Computed values

Y$_8$Au$_4$MgInGa$_2$ (P2/m, #10)
functional: r2SCAN
remark: doubtful: it includes the strain energy of another functional's geometry
formation energy: -0.72 eV atom⁻¹

ordered LaLuTeSe$_{0.5}$S$_{0.5}$ (P2/m, #10)
functional: LDA
remark: doubtful: it includes the strain energy of another functional's geometry
formation energy: -1.63 eV atom⁻¹

In$_2$S$_5$ (C2/m, #12)
functional: LDA
remark: doubtful: it includes the strain energy of another functional's geometry
formation energy: -0.35 eV atom⁻¹

ordered Mg$_3$Pd$_4$Sb$_{0.5}$As$_{0.5}$ (P2/m, #10)
functional: PBEsol
formation energy: -0.65 eV atom⁻¹

Y$_3$ScPd$_8$Cu$_4$ (Immm, #71)
functional: r2SCAN
formation energy: -0.65 eV atom⁻¹

V$_2$MnSn$_3$Si$_3$ (C2, #5)
functional: r2SCAN
remark: doubtful: it includes the strain energy of another functional's geometry
formation energy: 0.15 eV atom⁻¹

In2Sb2Se3Te3 (C2/m), sheet, 1 layer
functional: r²SCAN+D3(BJ)
formation energy: -0.27 eV atom⁻¹

VIr$_2$Al$_8$ (Immm, #71)
functional: HSE06
remark: doubtful: it includes the strain energy of another functional's geometry
formation energy: -0.70 eV atom⁻¹

SnGe (C2/m)
functional: PBEsol+SOC
remark: doubtful: it includes the strain energy of another functional's geometry
formation energy: 0.08 eV atom⁻¹

La$_2$GaAl$_4$Si (Amm2, #38)
functional: PET-MAD-S 1.6 (machine-learned potential)
formation energy: -0.53 eV atom⁻¹

ordered In$_{0.75}$Ga$_{0.25}$Se$_{0.75}$S$_{0.25}$ (Pmc2$_1$, #26)
functional: vdW-DF2
remark: doubtful: it includes the strain energy of another functional's geometry
formation energy: -0.49 eV atom⁻¹

ordered ZnSe$_{0.6}$Te$_{0.4}$ (R3m, #160)
functional: HSE06
formation energy: -0.74 eV atom⁻¹